HSE06 hybrid DFT run on Mo4W5 (I4/mmm, no. 139), (100) in-plane biaxial strain of -2% finished: density of states within about 0.2 eV of the Fermi level = 0.375 states/eV per atom, energy relative to the unstrained cell = 25.97 meV/atom, mean in-plane stress, positive in tension = -13.48 GPa
GGA-PBEsol run on BaGa2Ni (R-3m, no. 166) finished: computed band gap = 0.00 eV
rMS-RPBEl run on AuCaSnZn2 (I4mm, no. 107), in the CaAuZn2Ge lattice finished: density of states within about 0.2 eV of the Fermi level = 0.369 states/eV per atom
GGA-PBEsol run on Al2Cu2S3Te (C2, no. 5), (100) in-plane biaxial strain of +1.5% (remark: doubtful) finished: mean electronic relative permittivity = 7.934, long-wavelength refractive index (mean over directions) = 2.817
PET-OMAD-S (machine-learned potential) run on Zr6AlSn (P4/mmm) finished: lowest optical phonon at the zone centre (negative if imaginary) = 107.9 cm⁻¹
GGA-PBEsol run on Pd10TaV (C2/m, no. 12) finished: longitudinal speed of sound in a polycrystal = 5.144 km/s, transverse speed of sound in a polycrystal = 2.627 km/s, elastic Debye temperature = 358.8 K
r2SCAN meta-GGA run on ZnVO3 (Cmcm) finished: largest spin moment on one atom = 0.794 μB
HSE06 hybrid DFT run on N2TiZr (C2/m, no. 12) finished: computed band gap = 0.00 eV